Pb2InGeS5 [Cmc21]
functional: r²SCAN
unsigned quadrupole coupling constant (QCC) of Ge: 33.2 MHz
highest pure quadrupole resonance frequency of germanium: 5.51 MHz

OsPr<sub>3</sub>O<sub>7</sub> [Cmcm]
functional: r²SCAN
maximum sphere-projected spin moment m<sub>s</sub> without 4f moments: 1.33 μ_B
energy change from the most favourable altermagnetic order to the most favourable competing order: -3.1 meV per magnetic atom

Pd2PtCu4 [Immm]
functional: r²SCAN
real part of the dielectric function at 633 nm: -8.5
ε″(633 nm): 20

Ca<sub>2</sub>SbF [Cmce]
functional: r2SCAN + spin-orbit coupling
energy separation of the spin-split valence bands: 0.00 meV
α (VB spin splitting): 0.00 eV Å
spin splitting Δ<sub>CB</sub>: 0.00 meV
SOC-induced spin-splitting parameter α (conduction band): 0.00 eV Å

PdHgRb<sub>2</sub>Cl<sub>6</sub> [I4/mmm]
functional: r2SCAN+rVV10
avg. Bader vol. (Rb): 30.0 Å3
avg. Bader vol. (Hg): 20.2 Å3
avg. Bader vol. (Pd): 15.7 Å3
avg. Bader vol. (Cl): 30.4 Å3

Y6C3Se2 [C2/m]
functional: r²SCAN
product of resistivity and electron mean free path along the least favourable axis: 47.6 ×10⁻¹⁶ Ω m²
current spin polarisation P: 9 %

Al<sub>2</sub>PtIrNi<sub>2</sub>Zr<sub>2</sub> [P-4m2]
functional: r²SCAN
product of resistivity and electron mean free path along the least favourable axis: 86.5 ×10⁻¹⁶ Ω m²

NpSb<sub>2</sub>O<sub>6</sub> [C2/m]
functional: HSE
theoretical bandgap: 2.01 eV

HgPb<sub>4</sub>Cl<sub>8</sub> [C2/m]
functional: r2SCAN+rVV10
mean atomic volume: 31.3 Å³/atom

Ni<sub>8</sub>Cr [I4/mmm]
functional: r²SCAN
logarithmic volume derivative of the magnetic moment: 1.80
bulk modulus B: 198 GPa

InLi<sub>3</sub>As<sub>2</sub> [Ibam]
functional: r²SCAN
hull distance: 58 meV per atom
atomization energy per atom: 2.77 eV per atom
density: 3.95 g/cm3

CuAgNa<sub>2</sub>Cl<sub>5</sub> [Cmc2<sub>1</sub>]
functional: r2SCAN+U
product of resistivity and electron mean free path along the least favourable axis: 320 ×10⁻¹⁶ Ω m²
current spin polarisation P: -100 %

NiHf<sub>3</sub>C [Cmcm]
functional: r²SCAN
product of resistivity and electron mean free path along the least favourable axis: 36.3 ×10⁻¹⁶ Ω m²

InZnCl<sub>3</sub> [P1]
functional: r²SCAN
r2SCAN band gap before spin-orbit correction: 3.45 eV

Fe<sub>3</sub>Si<sub>2</sub>O<sub>8</sub> [P2<sub>1</sub>/c]
functional: r2SCAN+U
effective mass of electrons: 21.00 m0

NpTl<sub>3</sub>K<sub>2</sub>S<sub>6</sub> [C2/m]
functional: r2SCAN+rVV10 shifted to the HSE06 gap
refractive index along the b axis at 589 nm: 3.08
n(589 nm) at 8° from the a axis: 3.17
refractive index (589 nm, nearly ⊥ ab plane): 3.95

PaHg<sub>2</sub>Tl<sub>3</sub>Se<sub>6</sub> [C2/m]
functional: r2SCAN+rVV10
theoretical lowest direct bandgap including spin-orbit interaction: 1.15 eV

Ta2BP [P63/mmc]
functional: r²SCAN
product of resistivity and electron mean free path along the least favourable axis: 26.9 ×10⁻¹⁶ Ω m²

C<sub>18</sub>H<sub>20</sub>N<sub>4</sub>O<sub>4</sub> [P1]
functional: r2SCAN+rVV10
carbon 2p occupation number per atom: 2.7
DOS-weighted average of E − E<sub>VBM</sub> over occupied C 2p states: -5.25 eV
hydrogen 1s occupation number per atom: 0.7
DOS-weighted average of E − E<sub>VBM</sub> over occupied H 1s states: -6.06 eV
oxygen 2p occupation number per atom: 4.5
DOS-weighted average of E − E<sub>VBM</sub> over occupied O 2p states: -3.52 eV

Eu2SnBr6 [R-3m]
functional: r2SCAN+rVV10
total magnetic moment per atom: 1.55 μ_B/atom

SrMnNiP2 [I-4m2]
functional: r²SCAN
mean interband ε″ (800–2500 nm): 15

PtRu<sub>6</sub>V<sub>5</sub> [Immm]
functional: r²SCAN
N(E<sub>F</sub>) including spin-orbit coupling: 0.75 per eV per atom
cohesive energy including spin-orbit coupling: 5.70 eV per atom

CmS<sub>2</sub> [P2<sub>1</sub>/c]
functional: r²SCAN
occupation number n_6d per Cm atom: 1.9
occupation number n_5f per Cm atom: 7.1
centre of the filled Cm 5f band with respect to the valence band maximum: -3.00 eV
sulfur 3p occupation number per atom: 4.5
DOS-weighted average of E − E<sub>VBM</sub> over occupied S 3p states: -3.00 eV

AuPd<sub>3</sub>Sr<sub>2</sub>Ge<sub>4</sub> [P-4m2]
functional: r²SCAN
N(E<sub>F</sub>) including spin-orbit coupling: 0.43 per eV per atom

YLa<sub>2</sub>Ca<sub>3</sub>Te<sub>6</sub> [C2/m]
functional: r2SCAN+rVV10
distance between the nearest calcium and tellurium atoms: 3.09 Å
distance between the nearest yttrium and tellurium atoms: 3.12 Å
distance between the nearest lanthanum and tellurium atoms: 3.22 Å

C<sub>8</sub>H<sub>16</sub>N<sub>4</sub>S<sub>2</sub> [C2/c]
functional: r2SCAN+rVV10
carbon 2p occupation number per atom: 2.8
DOS-weighted average of E − E<sub>VBM</sub> over occupied C 2p states: -5.80 eV
hydrogen 1s occupation number per atom: 0.7
DOS-weighted average of E − E<sub>VBM</sub> over occupied H 1s states: -6.38 eV
nitrogen 2p occupation number per atom: 3.7
DOS-weighted average of E − E<sub>VBM</sub> over occupied N 2p states: -5.74 eV

Tl<sub>3</sub>LiF<sub>6</sub> [Fm-3m]
functional: r²SCAN
⟨q<sub>Bader</sub>⟩(Li): 0.93 e
⟨q<sub>Bader</sub>⟩(Tl): 1.22 e
⟨q<sub>Bader</sub>⟩(F): -0.77 e

Mo<sub>4</sub>WFe<sub>5</sub>Sr<sub>10</sub>O<sub>30</sub> [P-1]
functional: r2SCAN+U
absolute local spin moment on Mo including SOC: 0.46 μ_B

tetragonal Tm<sub>2</sub>Ge<sub>2</sub>O<sub>7</sub>
functional: r²SCAN
distance between the nearest germanium and oxygen atoms: 1.74 Å
distance between the nearest thulium and oxygen atoms: 2.18 Å

SnMnLi2Cl8 [#10]
functional: HSE
magnitude of the largest Mn magnetic moment within atomic spheres: 4.43 μ_B

Ti<sub>3</sub>SbN [Cmcm]
functional: r²SCAN
stiffness coefficient c<sub>11</sub>: 195 GPa
stiffness coefficient c<sub>12</sub>: 123 GPa
stiffness coefficient c<sub>13</sub>: 127 GPa
stiffness coefficient c<sub>22</sub>: 173 GPa
stiffness coefficient c<sub>23</sub>: 123 GPa
stiffness coefficient c<sub>33</sub>: 290 GPa

Cs2LuScS4 [P-3m1]
functional: r2SCAN+rVV10
cesium 5p occupation number per atom: 5.9
DOS-weighted average of E − E<sub>VBM</sub> over occupied Cs 5p states: -8.30 eV
lutetium 5d occupation number per atom: 1.9
lutetium 4f occupation number per atom: 14
DOS-weighted average of E − E<sub>VBM</sub> over occupied Lu 4f states: -3.51 eV
scandium 3d occupation number per atom: 1.5